First-principles data

Calculations on Tl$_{3}$SrZn$_{2}$F$_{9}$ [No. 164] with r2SCAN + spin-orbit coupling yield a valence-band spin-splitting energy of 0.00 meV, an α (VB spin splitting) of 0.00 eV Å, a conduction band spin-splitting energy of 0.00 meV and a spin-splitting parameter α of the conduction band of 0.00 eV Å.

Calculations on CaYCuS$_{3}$ [No. 62] with r2SCAN + spin-orbit coupling yield a valence-band spin-splitting energy of 0.00 meV, an α (VB spin splitting) of 0.00 eV Å, a conduction band spin-splitting energy of 0.00 meV and a spin-splitting parameter α of the conduction band of 0.00 eV Å.

Calculations on SrNb2O6 [C2/m] with r2SCAN + spin-orbit coupling yield a valence-band spin-splitting energy of 0.00 meV, an α (VB spin splitting) of 0.00 eV Å, a conduction band spin-splitting energy of 0.00 meV and a spin-splitting parameter α of the conduction band of 0.00 eV Å.

Calculations on C$_{5}$H$_{3}$N$_{3}$O$_{2}$ [No. 14] with r2SCAN + spin-orbit coupling yield a valence-band spin-splitting energy of 0.00 meV, an α (VB spin splitting) of 0.00 eV Å, a conduction band spin-splitting energy of 0.00 meV and a spin-splitting parameter α of the conduction band of 0.00 eV Å.

With r2SCAN + spin-orbit coupling, we obtain for Rb$_{2}$Tl$_{2}$PoO$_{6}$ [No. 12] a valence-band spin-splitting energy of 0.00 meV, an α (VB spin splitting) of 0.00 eV Å, a conduction band spin-splitting energy of 0.00 meV and a spin-splitting parameter α of the conduction band of 0.00 eV Å.

Calculations on C$_{14}$H$_{18}$Cl$_{2}$N$_{2}$ [No. 5] with r2SCAN + spin-orbit coupling yield a valence-band spin-splitting energy of 2 meV and a conduction band spin-splitting energy of 0.00 meV.

With r2SCAN + spin-orbit coupling, we obtain for monoclinic NaSbS$_{2}$ a valence-band spin-splitting energy of 0.00 meV, an α (VB spin splitting) of 0.00 eV Å, a conduction band spin-splitting energy of 0.00 meV and a spin-splitting parameter α of the conduction band of 0.00 eV Å.

Calculations on Ag$_{8}$Se$_{2}$S [No. 8] with r2SCAN + spin-orbit coupling yield a valence-band spin-splitting energy of 34 meV and a conduction band spin-splitting energy of 13 meV.

Calculations on CaLaCuTeS2 [Cmcm] with r2SCAN + spin-orbit coupling yield a valence-band spin-splitting energy of 0.00 meV, an α (VB spin splitting) of 0.00 eV Å, a conduction band spin-splitting energy of 0.00 meV and a spin-splitting parameter α of the conduction band of 0.00 eV Å.

Calculations on Mg4Te3S [Pmn21] with r2SCAN + spin-orbit coupling yield a valence-band spin-splitting energy of 0.00 meV, an α (VB spin splitting) of 0.14 eV Å and a conduction band spin-splitting energy of 0.00 meV.

Calculations on GaGeAsSe [No. 156] with r2SCAN + spin-orbit coupling yield a valence-band spin-splitting energy of 41 meV, an α (VB spin splitting) of 0.48 eV Å, a conduction band spin-splitting energy of 0.00 meV and a spin-splitting parameter α of the conduction band of 0.08 eV Å.

Calculations on Na$_{4}$(O$_{2}$)F$_{6}$ [No. 2] with r2SCAN + spin-orbit coupling yield a valence-band spin-splitting energy of 0.00 meV, an α (VB spin splitting) of 0.00 eV Å, a conduction band spin-splitting energy of 0.00 meV and a spin-splitting parameter α of the conduction band of 0.00 eV Å.

Calculations on LaZnGeBr [No. 166] with r2SCAN + spin-orbit coupling yield a valence-band spin-splitting energy of 0.00 meV, an α (VB spin splitting) of 0.00 eV Å, a conduction band spin-splitting energy of 0.00 meV and a spin-splitting parameter α of the conduction band of 0.00 eV Å.

Calculations on CuTcO$_{4}$ [No. 63] with r2SCAN + spin-orbit coupling yield a valence-band spin-splitting energy of 0.00 meV, an α (VB spin splitting) of 0.00 eV Å, a conduction band spin-splitting energy of 0.00 meV and a spin-splitting parameter α of the conduction band of 0.00 eV Å.

With r2SCAN + spin-orbit coupling, we obtain for ordered Cs$_{2}$Mg$_{0.5}$Cd$_{0.5}$Pb [No. 12] a valence-band spin-splitting energy of 0.00 meV, an α (VB spin splitting) of 0.00 eV Å, a conduction band spin-splitting energy of 0.00 meV and a spin-splitting parameter α of the conduction band of 0.00 eV Å.

Calculations on Na$_{15}$SnGe$_{8}$P [No. 63] with r2SCAN + spin-orbit coupling yield a valence-band spin-splitting energy of 0.00 meV, an α (VB spin splitting) of 0.00 eV Å, a conduction band spin-splitting energy of 0.00 meV and a spin-splitting parameter α of the conduction band of 0.00 eV Å.